First-principles data

* rhombohedral francium oxide Fr2O in R-3m: r2SCAN+rVV10 effective hole mass parallel to the ab plane 3.1 m₀, c-axis hole mass m_h,c 1.9 m₀
* trigonal WMo3Te4Se4 in P3m1: r2SCAN+rVV10 effective hole mass parallel to the ab plane 0.93 m₀
* monoclinic thallium indium protactinium chloride Tl2InPaCl8 in P2/m: r2SCAN+rVV10 hole effective mass at 4° from the c axis 0.85 m₀, b-axis hole effective mass 6.1 m₀, hole effective mass m_h* at 4° from the (100) normal 6.1 m₀
* monoclinic copper cadmium bromide CuCdBr4 in P2_1/c: r2SCAN+rVV10 effective hole mass along a direction 6° from the a axis 2.1 m₀, b-axis hole effective mass 3.4 m₀, effective mass of holes at 6° to the ab-plane normal 10 m₀
* Ba2LaAg5Se6 in C2/m: r2SCAN+rVV10 b-axis hole effective mass 0.42 m₀, hole effective mass at 4° from [10−1] 1.5 m₀, hole effective mass at 9° from [101] 2.3 m₀
* PbFCl-type SrClF: r²SCAN effective hole mass parallel to the ab plane 5.0 m₀, c-axis hole mass m_h,c 7.7 m₀
* monoclinic potassium silver oxide K4Ag3O6 in C2/m: r²SCAN c-axis hole mass m_h,c 1.3 m₀, b-axis hole effective mass 19 m₀
* trigonal potassium protactinium vanadium oxide KPaV2O8 in P-3m1: r²SCAN effective hole mass parallel to the ab plane 2.1 m₀, c-axis hole mass m_h,c 3.9 m₀
* RbH2BrF8 in C2/m: r²SCAN b-axis hole effective mass 3.1 m₀
* PbHgNpBr6 in P-31c: r2SCAN+rVV10 effective hole mass parallel to the ab plane 1.7 m₀, c-axis hole mass m_h,c 3.1 m₀
* LiCo2P3O10 in P21/m: r2SCAN+U b-axis hole effective mass 3.6 m₀, hole effective mass at 2° from the c axis 33 m₀
* tetragonal CsTlSeO4 in I-4: r2SCAN+rVV10 effective hole mass parallel to the ab plane 5.8 m₀, c-axis hole mass m_h,c 13 m₀